- Al2AsSb in R3m, #160: PBEsol V/N 26.0 Å³/atom